Calculations on the reaction Co(acac)* → Co* + acac* on Si-terminated CoSi2(111) (acac: acetylacetonate) with optB88-vdW//rev-vdW-DF2 (remark: the same calculation in rev-vdW-DF2 missed its lab check; the barrier may be too low, as DFT didn't follow the whole path) yield an intrinsic activation energy of the surface step, from the adsorbed reactant of 0.51 eV.

With B2GP-PLYP-D3(BJ)//ωB97X-D3(BJ), we obtain for the gas-phase DEA channel CoI(CO) + e⁻ → CoI⁻ + CO (remark: not checked against measurements; a ground state's spin is unsure) an Eth (thermochemical, 0 K) of 0.91 eV.

With DFT-r2SCAN, we obtain for a Zn atom (neighbours O at 1.84, 1.86 and 1.89 Å; nearest metal Zn at 2.71 Å; 2.8 Å from the defect) at an O vacancy (charge +2; the missing O was bonded to 1 Ga and 2 Zn; nearest metals Ga at 2.5 Å, Zn at 2.8 Å, Zn at 2.9 Å, In at 3.0 Å and Ga at 3.7 Å) in amorphous InGaZnO4 of low density (4.75 g/cm³) (remark: not checked against measurements; a learned potential made the glass; without the cell's charged background, about 0.2 eV higher per unit of positive charge; with the core hole its sign may differ) an initial-state Zn 1s core-level binding energy shift relative to the Zn average in the defect-free film of 0.99 eV and an initial-state chemical shift of the Zn 1s XPS binding energy from the same atom's defect-free value of 1.15 eV.

With DFT-PBEsol, we obtain for the band of the O-H stretch of OH bonded to Si (one mode per cell) at the reacting site after the step O-H* + O-Hf(NEtMe)3* → (O)2Hf(NEtMe)2* + HNEtMe (earlier: Hf(NEtMe)4 binds at O-H and loses NEtMe as HNEtMe) on a-SiO2 with 4.1 surface OH sites per nm² (1.5 nm² supercell) (remark: one small patch, and a learned potential made the glass; the product may have lower forms) an average interatomic distance in the bonds that stretch of 0.977 Å.

Calculations on a free-standing (11-20) film of 10 cation layers cut from wurtzite (P63mc) GaN (bare) with r2SCAN+rVV10 (remark: not checked against measurements) yield an in-plane surface stress τ in the direction of the 5.19 Å cell vector (positive in tension) of -0.83 N/m, a surface stress perpendicular to the 5.19 Å cell edge (tensile positive) of -0.75 N/m and an absolute off-diagonal component of the surface stress tensor, with one axis along the 5.19 Å cell edge of 0.00 N/m.

With r2SCAN+rVV10, we obtain for Mo-site Cr paired with a neighbouring Te vacancy in free-standing ML 2H-MoTe2 (remark: such values missed their lab check) a transition level ε(+/0) measured from the VBM of 0.12 eV, a donor ionization energy (+/0) of 1.06 eV, a (+1/0) transition level referenced to vacuum of -4.96 eV, an acceptor ionization energy (0/-) of 0.83 eV, a transition level ε(0/-) measured down from the CBM of 0.34 eV and a (0/-1) transition level referenced to vacuum of -4.24 eV.

With RPBE, we obtain for the Σ37 (610)[001] symmetric tilt grain boundary in bcc W (remark: the same calculation in r2SCAN missed its lab check) a GB energy of 2.142 J m⁻².

Calculations on one Cu atom on free-standing pristine monolayer 1H-WSe2, at 6% biaxial tension (at its final position after adsorption) with r2SCAN+rVV10 (remark: the spin state depends on the k-mesh) yield an atomic moment of copper by Hirshfeld analysis of 0.00 μ_B and a total spin moment M_tot of 1 μ_B.

Calculations on the 90° H-T (head-to-tail) DW with wall plane (011) in Hf0.75Zr0.25O2 (Pca2_1, No. 29) (a twin that exchanges b and c, by the operation (a,c,-b), cations ordered with one Zr in each 12-atom cell) with r2SCAN+rVV10 (remark: not checked against measurements; the cell's two walls differ) yield a domain wall energy density of 602.6 mJ/m², a barrier for the whole wall to move one step, with oxygen staying in its cation tetrahedron of 136.9 mJ/m² and a field needed for barrier-free propagation of the wall as a whole at T = 0 K (oxygen stays in the same cation tetrahedron) of 16 MV/cm.

Calculations on Ta on Al's site in zinc-blende AlP in F-43m (neutral, 2 unpaired electrons) with PBEsol (partly with r2SCAN force constants) + T-matrix and Boltzmann transport (remark: the same calculation in r2SCAN missed its lab check; leaves out scattering by the defect's spin or reorientation) yield a defect density required to reduce the lattice thermal conductivity by 10% at room temperature of 1.5e+18 cm^-3 and a defect density required to reduce the lattice thermal conductivity by 50% at room temperature of 4.9e+19 cm^-3.

With a collision-limit estimate on PBE0-D3(BJ) with Lindemann falloff, we obtain for the gas-phase reaction AlHCl2 → AlHCl + Cl (remark: not checked against measurements) a log10 of the upper limit to the rate constant in s⁻¹ at 300 °C in 100 Pa of N2 of -30.3.

Calculations on a surface Al atom (bonded to 3 O and F, and to F of the adsorbate; 3.2 Å below the adsorbate-free surface's top heavy atom) beside reacted XeF2 (split into Xe (with no bond to the surface) and 2 × F (on Al)) on amorphous Al2O3 bearing 7.2 fluorine atoms per square nanometer (coverage = 0.90/nm2) with r2SCAN ΔSCF on r2SCAN+rVV10 geometries (remark: its lab check passed, but had no case like this; one small patch, and a learned potential made the glass; the surface is metastable, as it has a lower form; other products may be lower) yield an Al 2p3/2 core-level shift with respect to the substrate line of 1.03 eV, a ΔBE_initial(Al 2p3/2) vs. substrate peak of 0.73 eV and a final-state (screening) contribution to the Al 2p3/2 binding energy shift from the substrate line of 0.30 eV.